Computed values

We ran r²SCAN+rVV10 on a surface Co atom (bonded to H and 9 Co; level with the adsorbate-free surface's top heavy atom; one of 2 alike) beside reacted BuSH (split into C4H9S (on Co) and H (on Co)) on Co(0001) (clean surface) (θ = 1.19 nm⁻²) (remark: other products may be lower) and found that its d(Co–H) is 1.73 Å, its shortest Co–Co bond is 2.41 Å and its longest Co–Co bond length is 2.47 Å.